Simulation summary

With r²SCAN, we obtain for Ca4Cu3In (space group Pmm2) a 450 nm reflectance of 55 %, a 550 nm reflectance of 68 %, a 633 nm reflectance of 70 % and a 650 nm reflectance of 70 %.
With r²SCAN, we obtain for FeCo3 (space group P21/m) a volume of 11.2 Å^3/atom.
Calculations on Eu(OH)At (space group Pnma, orthorhombic) with r²SCAN yield an average Bader charge of Eu of 1.55 e, an average Bader charge of O of -1.35 e, an average Bader charge of H of 0.55 e and an average Bader charge of At of -0.75 e.
Calculations on Ca3Ru4Ga4 (space group I-43m) with r²SCAN yield a reflection dip wavelength λ$_{dip}$ of 460 nm and a reflectivity at the dip of 36 %.
Calculations on ordered Cs$_{1.5}$K$_{0.5}$Te (space group P$\bar{4}$m2, tetragonal) with r2SCAN+rVV10 yield an E above hull of 56 meV per atom, an energy of cohesion of 2.58 eV/atom, a mass density of 3.49 g/cm^3 and a spin-orbit-corrected formation energy per atom of -1.204 eV/atom.
With r²SCAN, we obtain for MoNi$_{4}$Pt$_{3}$ (space group I4/mmm, tetragonal) a logarithmic volume derivative of the magnetic moment of 8.42 and a bulk modulus −V(∂P/∂V) of 242 GPa.
Calculations on Y$_{6}$SbAs$_{3}$Se$_{2}$ (space group C2/m, monoclinic) with r2SCAN+rVV10 yield an average Bader charge of Y of 1.77 e, an average Bader charge of Sb of -1.77 e, an average Bader charge of As of -1.94 e and an average Bader charge of Se of -1.52 e.
With r2SCAN+rVV10, we obtain for C16H12O5 (space group P-1) an average Bader charge of C of 0.28 e, an average Bader charge of H of 0.12 e and an average Bader charge of O of -1.18 e.
With r²SCAN, we obtain for MnRh4CuGa2 (space group P4/mmm) a magnetization M of 0.00 μ_B/atom.
With r2SCAN+rVV10, we obtain for CsCeSiSe$_{4}$ (space group P2$_{1}$2$_{1}$2$_{1}$, orthorhombic) an E$_{form}$ of -1.49 eV/atom.
With r²SCAN, we obtain for Y$_{5}$CuIn$_{4}$ (space group P4/mmm, tetragonal) an electron occupation of the 5p subshell per indium atom of 2.3 and a barycentre of the filled part of the In 5p band referenced to the Fermi energy of -2.17 eV.
Calculations on Cu$_{6}$MnO$_{8}$ (space group Fm$\bar{3}$m, cubic) with r2SCAN+U yield a magnetic moment on the manganese atom of 4.03 μ_B.
With r²SCAN, we obtain for FeCo5 (space group C2/m) a magnetic moment on the iron atom of 2.89 μ_B.
With r²SCAN, we obtain for VPt$_{12}$In$_{3}$ (space group P4/mmm, tetragonal) a shortest Pt–Pt bond length of 2.72 Å, a shortest V–Pt bond length of 2.72 Å and a shortest Pt–In bond length of 2.82 Å.
With r²SCAN, we obtain for Sc$_{3}$HfPt$_{2}$ (space group Pmc2$_{1}$, orthorhombic) an E$_{form}$ of -0.99 eV/atom.
With r²SCAN, we obtain for PrNiSi$_{2}$ (space group Cmcm, orthorhombic) a density of states at the Fermi level of 0.41 per eV per atom.